First-principles data

[r2SCAN meta-GGA] LaP3 in C2/m: net moment = 0.0 μB/atom